Computed values

Q: What does r2SCAN, corrected for spin-orbit coupling give for anti-CdI2-type Ta$_2$C?
A: The ΔE$_f$ is -0.71 eV/atom.
In experiments on it, the formation enthalpy is -47.2 kcal/mol (298 K).

Task: estimate the r²SCAN result for K$_2$Mg(CO$_3$)$_2$ [R$\bar{3}$m, #166].
Answer: ΔE$_f$ -2.06 eV/atom